First-principles data

When an O atom (bonded to 2 Ga and 1 Zn; 3.13 Å from the defect) at interstitial H (charge +1; as a hydroxyl; nearest metals Zn at 2.3 Å, Zn at 2.4 Å, In at 2.5 Å, Ga at 2.7 Å and Ga at 3.4 Å) in InGaZnO₄ (amorphous, low density, 5.53 g/cm³) is calculated with r²SCAN (remark: such values missed their lab check; a learned potential made the glass), the C_Q(¹⁷O) is 5.50 MHz and the EFG asymmetry parameter η is 0.69.
When N on O's site in MgO (Fm-3m) (charge -1) is calculated with GGA-PBEsol, the N self-force constant (same in all directions) is 18.4 eV/Å².
When a freestanding (100)-oriented HfO₂ thin film 6 cation layers thick, cut from the ferroelectric orthorhombic Pca2_1 phase (25 Å² surface cell with 2 O chemisorbed on each side in a peroxide configuration, polar along [001]) is calculated with PBEsol on r2SCAN+rVV10 geometries (remark: not checked against measurements), the specific surface energy (mean of both faces, relative to the crystal and free O2 at 0 K) is 1.96 J m⁻², the relative energy (references: bulk monoclinic P21/c and free O₂, 0 K) is 573.8 meV per cation, the bulk energy of the parent phase with respect to monoclinic P21/c bulk is 60.0 meV per cation, the adsorption energy per O atom as peroxide, relative to the bare film and O₂ (negative if favorable) is 0.254 eV and the absolute difference in E_vac between the top and bottom surfaces is 0.00 eV.
We ran ωB97M-V//ωB97X-D3(BJ) on the gas-phase dissociative ionization e⁻ + MoO2(NEt2) → MoO2 + NEt2⁺ (rearranged) + 2 e⁻ (remark: not checked against measurements) and found that its thermodynamic energy threshold E_thr at 0 K is 8.91 eV.